DFT results

## pyrite-type PdN<sub>2</sub>
r2SCAN+rVV10 results
remark: doubtful: the k-points may have missed a band edge, or a crossing of bands
theoretical HOMO-LUMO gap: 0.097 eV

## LaTiO3 in P-1
r2SCAN+SOC results
remark: doubtful: the average over energy may be far from the value at the Fermi level itself, and can even change the other way
DOS within ~0.4 eV of E<sub>F</sub>: 0.265 states/eV per atom

## Rb<sub>2</sub>AgVSe<sub>4</sub> (100) surface in Fddd, d<sub>slab</sub> = 7.4 Å
HSE06 hybrid DFT results
remark: doubtful
CBM depth below vacuum: 3.58 eV

## Ca<sub>3</sub>Mg<sub>3</sub>In<sub>8</sub> in C2/m
optB88-vdW results
DOS within ~0.4 eV of E<sub>F</sub>: 0.357 states/eV per atom